InGaZnO$_4$ quenched into the amorphous state at 270 K ps⁻¹, O atom (bonded to 1 In and 3 Zn; to 1 In and 2 Zn without the defect; 3.32 Å from the defect) at an O vacancy (charge 0; the missing O was bonded to 2 In and 1 Ga; nearest metals In at 1.0 Å, In at 2.2 Å, Ga at 2.9 Å, Ga at 3.4 Å and Zn at 3.7 Å)
functional: HSE06 on r²SCAN geometries
remark: such values missed their lab check; a learned potential made the glass; the structure isn't a minimum in HSE06
¹⁷O quadrupole coupling C_Q (eQV_zz/h): 1.75 MHz